DFT-PBEsol run on ordered Ti0.5Zr0.5N in P-6m2 finished: cell volume per atom = 10.5 Å3/atom
PET-MAD-S 1.6 (machine-learned potential) run on ordered In0.5Ga0.5S in I222 finished: cell volume per atom = 23.4 Å3/atom